Simulation summary

| formula | system | functional | remark | standard reduction potential E° versus the standard hydrogen electrode [V] |
|---|---|---|---|---|
| aqueous [TiF₂(OH)₂(H₂O)₂]⁰/⁻ redox couple | - | ωB97M-V/SMD//B3LYP-D4 with no outer waters and a literature proton hydration energy | this method missed its lab check; the method's mean absolute error on like measurements is 0.49 V | -0.74 |
| the aqueous half-reaction [TiF3(OH)2]⁻ + H2O + H⁺ + e⁻ ⇌ [TiF3(OH)(H2O)2]⁻ | - | ωB97M-V/SMD//B3LYP-D4 with 12 explicit outer waters | the method's mean absolute error on like measurements is 0.19 V | 0.18 |
| H⁺-coupled one-electron reduction of aqueous [VO₂F₂(OH)]²⁻ to [VOF₂(OH)₂]²⁻ | - | ωB97M-V/SMD//B3LYP-D4 with no outer waters | this method missed its lab check; the method's mean absolute error on like measurements is 0.49 V | 0.91 |
| 2-electron reduction of aqueous [Sn(HPO₄)(OH)₃(H₂O)₂]⁻ to [Sn(HPO₄)(OH)(H₂O)]⁻ with uptake of 2 H⁺ and loss of 3 H₂O | ligand, in any protonation state: phosphate | ωB97M-V/SMD//B3LYP-D4 with 12 explicit outer waters plus a DLPNO-CCSD(T) correction found without them | the method's mean absolute error on like measurements is 0.08 V | 0.04 |
| aqueous half-reaction [WOF(OH)3]⁻ + H2O + e⁻ ⇌ [WF(OH)5]²⁻ | - | PBE0-D3(BJ)/SMD//B3LYP-D4 with 12 explicit outer waters | the method's mean absolute error on like measurements is 0.19 V | -1.43 |
| the aqueous half-reaction [Cu(C6H5O3)(H2O)4]⁺ + e⁻ ⇌ [Cu(C6H5O3)(H2O)] + 3 H2O | ligand, in any protonation state: maltolate | ωB97M-V/SMD//B3LYP-D4 with no outer waters and a literature proton hydration energy | this method missed its lab check; the method's mean absolute error on like measurements is 0.49 V | 0.29 |
| aqueous [TiCl₄(H₂O)₂]⁰/⁻ redox couple | - | r2SCAN-D4/SMD//B3LYP-D4 with no outer waters and a literature proton hydration energy | the same calculation in ωB97M-V/SMD missed its lab check; the method's mean absolute error on like measurements is 0.26 V | -0.15 |
| [WO₂F₃(H₂O)]⁻/[WOF₃(OH)₂]²⁻ redox couple in water | - | ωB97M-V/SMD//B3LYP-D4 with 12 explicit outer waters | the method's mean absolute error on like measurements is 0.19 V | -0.93 |
| aqueous [WCl₅(H₂O)]⁰/⁻ redox couple | - | PBE0-D3(BJ)/SMD//B3LYP-D4 with no outer waters and a literature proton hydration energy | the same calculation in ωB97M-V/SMD missed its lab check; the method's mean absolute error on like measurements is 0.38 V; a species may have a lower form | 0.79 |
| the aqueous half-reaction [GeCl3(OH)2]⁻ + 2 H⁺ + 2 e⁻ ⇌ [GeCl3]⁻ + 2 H2O | - | ωB97M-V/SMD//B3LYP-D4 with no outer waters | this method missed its lab check; the method's mean absolute error on like measurements is 0.49 V | 0.13 |
| [WO₂Cl(OH)₂(H₂O)]⁻/[WOCl(OH)₄]²⁻ redox couple in water | - | ωB97M-V/SMD//B3LYP-D4 with no outer waters and a literature proton hydration energy | this method missed its lab check; the method's mean absolute error on like measurements is 0.49 V | -1.09 |
| the aqueous half-reaction [Ce(NO3)(H2O)8]³⁺ + e⁻ ⇌ [Ce(NO3)(H2O)7]²⁺ + H2O | ligand, in any protonation state: nitrate | PBE0-D3(BJ)/SMD//B3LYP-D4 with no outer waters and a literature proton hydration energy | the same calculation in ωB97M-V/SMD missed its lab check; the method's mean absolute error on like measurements is 0.38 V | 2.81 |
| the aqueous half-reaction [Ce(C10H12N2O8)(H2O)2] + e⁻ ⇌ [Ce(C10H12N2O8)(H2O)2]⁻ | ligand, in any protonation state: ethylenediaminetetraacetate | ωB97M-V/SMD//B3LYP-D4 with 12 explicit outer waters | the method's mean absolute error on like measurements is 0.19 V | 1.08 |
| electrode reaction [Cu(C₅H₁₀NO₂S)(H₂O)₃]⁺ + e⁻ ⇄ [Cu(C₅H₁₀NO₂S)(H₂O)₂] + H₂O (aqueous) | ligand, in any protonation state: L-methioninate | LC-ωPBE-D3(BJ)/SMD//B3LYP-D4 with no outer waters and a literature proton hydration energy | the same calculation in ωB97M-V/SMD missed its lab check; the method's mean absolute error on like measurements is 0.44 V | 0.34 |
| aqueous half-reaction [As(C2O4)(OH)4]⁻ + 2 e⁻ ⇌ [AsO2(C2O4)]³⁻ + 2 H2O | ligand, in any protonation state: oxalate | LC-ωPBE-D3(BJ)/SMD//B3LYP-D4 with no outer waters and a literature proton hydration energy | the same calculation in ωB97M-V/SMD missed its lab check; the method's mean absolute error on like measurements is 0.44 V | -0.59 |
| 2-electron reduction of aqueous [GeF₃(OH)₂]⁻ to [GeF₃]⁻ with uptake of 2 H⁺ and loss of 2 H₂O | - | PBE0-D3(BJ)/SMD//B3LYP-D4 with no outer waters | the same calculation in ωB97M-V/SMD missed its lab check; the method's mean absolute error on like measurements is 0.38 V | -0.05 |